Calculations on a Te–Ge defect pair (Te_Si–Ge_Si) in diamond cubic silicon (Fd-3m, #227) (charge +1, spin 1/2, about C3v symmetry, nucleus: Ge with 3 Si at 2.37 to 2.38 Å and 1 Te at 2.73 Å, part of the defect and with the most spin) with PBEsol on HSE06 geometries (remark: probably depends on the cell's size; sensitive to the k-mesh; rough, as it's sensitive to the k-mesh; the isotropic part lacks core polarization) yield a ⁷³Ge Fermi contact hyperfine interaction of -0.80 MHz and an anisotropic ⁷³Ge hyperfine coupling constant b (A∥ = a + 2b) of -3.60 MHz.